Simulation summary

ωB97X-D3(BJ) gives the gas-phase silylation MoCl5 + SiH4 → Mo(SiH3)Cl4 + HCl a Mo-Si distance (new bond in the first product) of 2.55 Å, a Mo-Si Mayer bond order (new bond in the first product) of 0.88, a Hirshfeld charge on the Mo in the first product of 0.54 e, a H-Cl distance (new bond in the second product) of 1.28 Å and a H-Cl Mayer bond order (new bond in the second product) of 0.99.
ωB97X-D3(BJ) predicts that the gas-phase silylation MoO2F2 + SiHCl3 → MoO2(SiCl3)F + HF (remark: a species has a lower, rearranged form) has a Mo-Si distance (new bond in the first product) of 2.54 Å, a Mo-Si Mayer bond order (new bond in the first product) of 0.90 and a Hirshfeld charge on the Mo in the first product of 0.87 e.
ωB97X-D3(BJ) predicts that the gas-phase silylation MoH2Cp2 + SiH4 → MoH(SiH3)Cp2 + H2 has a Mo-Si distance (new bond in the first product) of 2.49 Å, a Mo-Si Mayer bond order (new bond in the first product) of 0.89, a Hirshfeld charge on the Mo in the first product of 0.32 e, a H-H distance (new bond in the second product) of 0.76 Å and a H-H Mayer bond order (new bond in the second product) of 1.00.